Computed values

CeSn7O16 in P-42_1m, #113, spin-unpolarized | HSE | density: 6.84 g/cm³